Computed values

compound  space group  theory  remark  result
Si(100)/TiSi interface  -  DFT-r2SCAN  -  interface energy 1.55 J/m²
MgF2(100) (P42/mnm)/InPS4(100) (I-4) interface, lattice match 2  -  r2SCAN+rVV10  -  work of separation 0.299 J/m²; shortest distance across 2.26 Å; interface dipole 0.297 eV
GaZnPS  R3m, #160  r2SCAN+rVV10  -  formation energy -0.52 eV per atom
Tl(0001) on B2O3(01−11) (trigonal boria structure)  -  r2SCAN+rVV10  this method failed a lab check: a work of adhesion's change between two substrates  work of separation 0.280 J/m²; work of adhesion (at most twice the metal's surface energy) 0.275 J/m²; contact angle 114 degrees
SnZn2SiN4  Pmn21, #31  DFT-r2SCAN  -  density 5.90 g/cm³; energy above competing phases 21 meV/atom; cohesive energy 4.26 eV/atom
CdSe(100) (F-43m)/ZnSe2(100) (Pa-3) interface  -  r2SCAN+rVV10  -  work of separation 0.538 J/m²; shortest distance across 2.89 Å; interface dipole 0.0789 eV
I4/mcm W5Si3(100) on Fm-3m CaSe(100)  -  r2SCAN+rVV10 with HSE06 band edges  this method failed a lab check: a barrier's change between two metals on one substrate  electron barrier 1.15 eV; hole barrier 1.70 eV
GaN covered by a-Be2Ga2O5  -  r2SCAN with hybrid band edges  a learned potential made the glass  hole barrier 1.36 eV
ZrB2(0001) (P6/mmm)/GaSe(0001) (P63/mmc) interface  -  r2SCAN+rVV10  -  shortest distance across 2.67 Å; interface dipole 0.0278 eV
InSe(0001) (R3m)/KO(111) (Cmce) heterojunction  -  r2SCAN+rVV10 with HSE06 band edges  -  valence offset (film less substrate) -0.358 eV; conduction offset (film less substrate) -3.47 eV
ZnSe(100) (F-43m)/GaAs(100) (F-43m) interface, lattice match 2  -  r2SCAN+rVV10  -  shortest distance across 2.39 Å; interface dipole 0.643 eV
I4/mmm Ba2ZrO4(001) on F-43m NbRuSb(100), fit 2  -  r2SCAN+rVV10 with HSE06 band edges  -  valence offset (film less substrate) -2.14 eV; conduction offset (film less substrate) 1.47 eV